the reaction CH3CH2I* → CH2CH2I* + H* on Mo(110) precovered with 10.7 O per nm², 1.12 nm² cell by harmonic transition-state theory on r2SCAN+rVV10//rev-vdW-DF2 (remark: the same calculation in rev-vdW-DF2 missed its lab check on clean surfaces' barriers; the layer has a lower arrangement that the search missed; the barrier may be too high, as the path starts above the reactants' lowest state; the layer rearranges into a higher form than its reference, and a lower one may exist; any barrier to entering the layer is left out; further bonds break past the saddle) => log10 of the reactive sticking coefficient at 300 °C, neglecting site blocking by the layer -2.8
bond scission step SiH3N(CH3)2* → SiH2N(CH3)2* + H* on the Co/Si-terminated (100) facet of CoSi at an initial coverage of 8.5 Cl* per nm², 1.17 nm² cell by harmonic transition-state theory on r2SCAN+rVV10//rev-vdW-DF2 (remark: the same calculation in rev-vdW-DF2 missed its lab check on clean surfaces' barriers; the surface itself rearranges; the energy of spin polarization is rev-vdW-DF2's; the layer rearranges into a higher form than its reference, and a lower one may exist; any barrier to entering the layer is left out; the slab's lower magnetic state isn't used; may be too fast, as any rise to the separated fragments isn't counted) => log10 of the reactive sticking coefficient at 300 °C, neglecting site blocking by the layer -7.0
elementary step Ru(dmpd)2* → Ru(CH3C(CH2)CHC(CH2)CH2)(dmpd)* + H* on CO-precovered Ru(10-15) (5.9 CO/nm²), 1.69 nm² cell, dmpd: 2,4-dimethylpentadienyl by harmonic transition-state theory on r2SCAN+rVV10//rev-vdW-DF2 (remark: the same calculation in rev-vdW-DF2 missed its lab check on clean surfaces' barriers; any barrier to entering the layer is left out; may be too fast, as any rise to the separated fragments isn't counted) => log10 of the reactive sticking coefficient at 300 °C, neglecting site blocking by the layer 0.0
surface reaction Al(CH3)3(a) → Al(CH3)2(a) + CH3(a) on Al-terminated Al3Ta(110) with Cl preadsorbed at 8.6 atoms nm⁻², 1.4 nm² cell by harmonic transition-state theory on optB88-vdW//rev-vdW-DF2 (remark: the same calculation in rev-vdW-DF2 missed its lab check on clean surfaces' barriers; the layer has a lower arrangement that the search missed; the surface itself rearranges; counts from the reactant's rearranged layer; the top may be too high, as its layer is in a higher form than the reactant's; may include a further rebuilding of the surface; any barrier to entering the layer is left out; only an estimate, as no saddle converged) => log10 of the reactive sticking coefficient at 300 °C, neglecting site blocking by the layer -7.1
reaction AlH3(N(CH3)3)* → AlH2(N(CH3)3)* + H* on Al-terminated θ-CuAl2(001) precovered with 6.2 I per nm², 1.46 nm² cell by harmonic transition-state theory on RPBE//rev-vdW-DF2 (remark: any barrier to entering the layer is left out; may be too fast, as any rise to the separated fragments isn't counted) => log10 of the reactive sticking coefficient at 300 °C, neglecting site blocking by the layer -14.1
elementary step Si2H6* → SiH3SiH2* + H* on the Si termination of Mo3Si(110) at 17.7 nm⁻² F precoverage, 1.35 nm² cell by harmonic transition-state theory on r2SCAN+rVV10//rev-vdW-DF2 (remark: the same calculation in rev-vdW-DF2 missed its lab check on clean surfaces' barriers; the surface itself rearranges; the layer rearranges into a higher form than its reference, and a lower one may exist) => log10 of the reactive sticking coefficient at 300 °C, neglecting site blocking by the layer -26.1
reaction Ti(C6H6)2* → Ti(cyclo[CCHCHCHCHCH])(C6H6)* + H* on Si-terminated C54-TiSi2(111) precovered with 1.7 C6H6 per nm², 1.82 nm² cell by harmonic transition-state theory on r2SCAN+rVV10//rev-vdW-DF2 (remark: the same calculation in rev-vdW-DF2 missed its lab check on clean surfaces' barriers; the barrier may be too low, as DFT didn't follow the whole path; any barrier to entering the layer is left out; may be too fast, as any rise to the separated fragments isn't counted) => log10 of the reactive sticking coefficient at 300 °C, neglecting site blocking by the layer -0.1
surface reaction SiH4* → SiH3* + H* on CsCl-type RuSi (110), Ru/Si-terminated, carrying 13.4 O per nm² beforehand, 0.97 nm² cell by harmonic transition-state theory on RPBE//rev-vdW-DF2 (remark: the layer has a lower arrangement that the search missed; the surface itself rearranges; counts from the reactant's rearranged layer; the top may be too high, as its layer is in a higher form than the reactant's; may include a further rebuilding of the surface; DFT didn't follow the whole path; an earlier saddle may be higher) => log10 of the reactive sticking coefficient at 300 °C, neglecting site blocking by the layer -13.6
the reaction SiH3N(CH3)2* → SiH2N(CH3)2* + H* on Si-terminated CoSi2(111) precovered with 1.3 iPr-amd per nm², 1.49 nm² cell, iPr-amd: N,N'-diisopropylacetamidinate by harmonic transition-state theory on optB88-vdW//rev-vdW-DF2 (remark: the same calculation in rev-vdW-DF2 missed its lab check on clean surfaces' barriers; any barrier to entering the layer is left out; may be too fast, as any rise to the separated fragments isn't counted) => log10 of the reactive sticking coefficient at 300 °C, neglecting site blocking by the layer -8.1
reaction Rh(C2H4)2(Cp)* → Rh(C2H4)2* + (Cp)* on Rh(111) precovered with 5.1 O per nm², 1.57 nm² cell by harmonic transition-state theory on rev-vdW-DF2 (remark: this method missed its lab check on clean surfaces' barriers; any barrier to entering the layer is left out; only an estimate, as no saddle converged; may be too fast, as any rise to the separated fragments isn't counted) => log10 of the reactive sticking coefficient at 300 °C, neglecting site blocking by the layer -2.1
elementary step TiI4* → TiI3* + I* on the Al termination of Al3Ti(110) at 17.1 nm⁻² H precoverage, 1.4 nm² cell by harmonic transition-state theory on optB88-vdW//rev-vdW-DF2 (remark: the same calculation in rev-vdW-DF2 missed its lab check on clean surfaces' barriers; the search may have missed a lower arrangement of the layer; may be too fast, as any rise to the separated fragments isn't counted) => log10 of the reactive sticking coefficient at 300 °C, neglecting site blocking by the layer 0.0
the reaction NiCp(NO)* → Ni(Cp)* + NO* on Ni/Si-terminated NiSi(111) precovered with 5.2 Cl per nm², 1.16 nm² cell by harmonic transition-state theory on RPBE//rev-vdW-DF2 (remark: the layer rearranges into a higher form than its reference, and a lower one may exist; the search may have missed a lower arrangement of the layer; may be too fast, as any rise to the separated fragments isn't counted) => log10 of the reactive sticking coefficient at 300 °C, neglecting site blocking by the layer -15.0
reaction AlH3(N(CH3)3)* → AlH3* + N(CH3)3* on Al-terminated γ-TiAl(110) precovered with 6.6 I per nm², 1.37 nm² cell by harmonic transition-state theory on optB88-vdW//rev-vdW-DF2 (remark: the same calculation in rev-vdW-DF2 missed its lab check on clean surfaces' barriers; the surface itself rearranges; the layer rearranges into a higher form than its reference, and a lower one may exist; may include a further rebuilding of the surface; any barrier to entering the layer is left out; no saddle, and the path may rise further; may be too fast, as any rise to the separated fragments isn't counted) => log10 of the reactive sticking coefficient at 300 °C, neglecting site blocking by the layer -6.4
reaction Si3H8* → SiH3SiHSiH3* + H* on Si-terminated MnP-type RhSi(011) (axes b < a < c) precovered with 4.4 CH2CHCH2 per nm², 1.58 nm² cell by harmonic transition-state theory on RPBE//rev-vdW-DF2 (remark: the saddle has no imaginary mode on a rigid slab; the barrier may be too low, as DFT didn't follow the whole path) => log10 of the reactive sticking coefficient at 300 °C, neglecting site blocking by the layer -28.7
the reaction H2* → 2 H* on Si-terminated TaSi2(10-12) precovered with 15.7 H per nm², 1.53 nm² cell by harmonic transition-state theory on r2SCAN+rVV10//rev-vdW-DF2 (remark: the same calculation in rev-vdW-DF2 missed its lab check on clean surfaces' barriers; the layer has a lower arrangement that the search missed; the surface itself rearranges; counts from the reactant's rearranged layer; the search may have missed a lower arrangement of the layer; DFT didn't follow the whole path) => log10 of the reactive sticking coefficient at 300 °C, neglecting site blocking by the layer -10.3
the reaction H2* → 2 H* on Si-terminated tetragonal WSi2(112) precovered with 14.5 Si per nm², 1.24 nm² cell by harmonic transition-state theory on RPBE//rev-vdW-DF2 (remark: the surface itself rearranges; the layer rearranges into a lower form than its reference; the search may have missed a lower arrangement of the layer) => log10 γ at 300 °C, γ = reaction probability per gas-surface collision -5.5
surface reaction Si3H8* → SiH3SiHSiH3* + H* on silicon-terminated tetragonal MoSi2(112) precovered with 1.8 C6H6/nm², 1.65 nm² cell by harmonic transition-state theory on RPBE//rev-vdW-DF2 => log10 of the reactive sticking coefficient at 300 °C, neglecting site blocking by the layer -16.5
reaction IrCp(CO)2* → IrCp(CO)* + CO* on Ir(111) precovered with 5.6 NH per nm², 1.61 nm² cell by harmonic transition-state theory on RPBE//rev-vdW-DF2 (remark: the layer has a lower arrangement that the search missed; counts from the reactant's rearranged layer; the top may be too high, as its layer is in a higher form than the reactant's; the search may have missed a lower arrangement of the layer; may be too fast, as any rise to the separated fragments isn't counted) => log10 of the reactive sticking coefficient at 300 °C, neglecting site blocking by the layer -8.8
reaction Al(N(CH3)2)3* → Al(N(CH3)2)2* + N(CH3)2* on Al/Ni-terminated NiAl(110) precovered with 2.4 dmap per nm², 1.64 nm² cell, dmap: 1-dimethylamino-2-propoxide by harmonic transition-state theory on r2SCAN+rVV10//rev-vdW-DF2 (remark: the same calculation in rev-vdW-DF2 missed its lab check on clean surfaces' barriers; the layer has a lower arrangement that the search missed; the surface itself rearranges; the layer rearranges into a higher form than its reference, and a lower one may exist; any barrier to entering the layer is left out; may be too fast, as any rise to the separated fragments isn't counted) => log10 of the reactive sticking coefficient at 300 °C, neglecting site blocking by the layer -9.1
cleavage of SiH3N(CH3)2* into SiH2N(CH3)2* + H* on a NiSi2(111) slab terminated by Si and pre-covered by 5.2 CH2CHCH2 per nm², 1.15 nm² cell by harmonic transition-state theory on rev-vdW-DF2 (remark: this method missed its lab check on clean surfaces' barriers; the layer has a lower arrangement that the search missed; the surface itself rearranges; the search may have missed a lower arrangement of the layer; the barrier may be too low, as DFT didn't follow the whole path; may be too fast, as any rise to the separated fragments isn't counted) => log10 of the reactive sticking coefficient at 300 °C, neglecting site blocking by the layer -17.4